{"formula": "RbBiZrS4", "sg": "Pmc21", "case": "species: S", "xc": "r2SCAN+rVV10", "mean energy to give off all its S as a solid [eV per S atom]": 1.96, "theoretical mass loss on complete release of S [%]": 25}